Computed values

## hexagonal HfCu2 (P6/mmm), gold-for-copper substitution (Au_Cu), site fraction 1/24
HISS results
density of states within about 0.4 eV of the Fermi level: 0.384 states/eV per atom